Computed values

With DFT-HSE06, we obtain for the Ba2MgB2S6(001) surface (C2/m, No. 12) (top layer Ba, then 2 S, from the bulk band edges) a conduction band minimum below the vacuum level of 2.4 eV.
With DFT-r2SCAN, we obtain for the Na2Pd(NO3)4(010) surface (P2_1/c, No. 14) (top layer half a layer of O, then N, 2 O, half a layer of O, O, N, Na, O, Pd, O, Na, N, O, 2 O, 2 O, N, N, 2 O, 2 O and O, from the bulk band edges) a conduction band minimum below the vacuum level of 5.2 eV.